Simulation summary

With r²SCAN, we obtain for SrOs₂P₂ [I4/mmm] a bulk elastic modulus of 103 GPa.

With HSE, we obtain for Cs₂RbHfOF₅ [I4mm] a theoretical direct band gap of 6.10 eV, a theoretical energy gap including spin-orbit interaction of 6.08 eV and a theoretical minimum direct band gap with spin-orbit coupling of 6.08 eV.

Calculations on Na2Ni2USe4 [P-1] with r²SCAN yield a free-carrier plasma frequency of 1.16 eV, a root-mean-square Fermi velocity of 2.05 ×10⁵ m/s, a ρ·λ of 81.9 ×10⁻¹⁶ Ω m², a smallest intraband plasma frequency of 0.21 eV, a largest principal plasma frequency of 1.79 eV and a ρ × λ (best axis) of 38.1 ×10⁻¹⁶ Ω m².

Calculations on NiV₅(PO₄)₆ [P1] with r²SCAN+U yield a Nv at 300 K of 6.5e+20 cm^-3, a VB1–VB2 splitting in the spin channel of the VBM of 0.21 eV and a separation of the valence-band edges of the two spin channels of 0.99 eV.

Calculations on Sc₅SbTe₅ [C2/m] with r²SCAN+rVV10 yield a stiffness coefficient c46 of -0.3 GPa.

With r²SCAN, we obtain for HfIrAu [I4mm] a density of states at the Fermi energy of 0.44 per eV per atom.

With r²SCAN, we obtain for LiPoO₂Br [P2₁/m] a Bader partial charge averaged over Li sites of 0.91 e, a Bader partial charge averaged over Po sites of 2.29 e, a Bader partial charge averaged over O sites of -1.26 e and a Bader partial charge averaged over Br sites of -0.68 e.

Calculations on Nb6CrGa2 [P-62m] with r²SCAN yield a resistivity × MFP, worst axis of 25.8 ×10⁻¹⁶ Ω m².

Calculations on ScZnGaAl [Pmmm] with r²SCAN yield a density of states at the Fermi energy of 0.27 per eV per atom.

Calculations on ScHfRu₂ [Fm3̄m] with r²SCAN yield a PDOS(EF) of scandium 3d orbitals per eV per atom of Sc of 0.31, a PDOS(EF) of hafnium 5d orbitals per eV per atom of Hf of 0.40 and a PDOS(EF) of ruthenium 4d orbitals per eV per atom of Ru of 0.25.

With r²SCAN+rVV10, we obtain for the 237Np Mössbauer spectrum of Rb4Y3NpS8 [R-3m] a Np Mössbauer shift δ (w.r.t. NpAl₂) of 21 mm/s.

With r²SCAN, we obtain for Pd2TeO6 [P42/mnm] an optical dielectric constant (real part, 633 nm) of -1.3 and an imaginary dielectric function ε2(633 nm) of 4.3.

Calculations on Ca₂PtCuN [P4/mmm] with r²SCAN yield a free-carrier plasma frequency of 0.76 eV, a root-mean-square Fermi velocity of 2.18 ×10⁵ m/s, a ρ·λ of 212 ×10⁻¹⁶ Ω m², a smallest intraband plasma frequency of 0.58 eV, a largest principal plasma frequency of 1.03 eV and a ρ × λ (best axis) of 124 ×10⁻¹⁶ Ω m².

With r²SCAN, we obtain for Ca₂InGe [Amm2] a stiffness coefficient c44 of 23.0 GPa, a stiffness coefficient c55 of 35.8 GPa and a stiffness coefficient c66 of 39.3 GPa.

With r²SCAN, we obtain for YRuRh₂C [P4/mmm] an unscreened intraband plasma energy of 3.91 eV, a minimum Drude plasma frequency over polarization directions of 3.64 eV, a first (lowest) plasmon energy of 11.92 eV, a fraction of incident sunlight absorbed by an opaque specimen of 48 %, a visible light transmittance of a 10 nm film of 21 % and a spectral width of the hyperbolic regime of 0.00 eV.

With r²SCAN, we obtain for ordered Zr₀.₅Ti₁.₅Ru [P4/mmm] an interband contribution to ε2 at 0.5 eV of 58, an interband contribution to ε2 at 0.75 eV of 46, an interband contribution to ε2 at 1 eV of 33, an interband contribution to ε2 at 1.25 eV of 36, an interband contribution to ε2 at 1.5 eV of 36 and an interband contribution to ε2 at 2 eV of 31.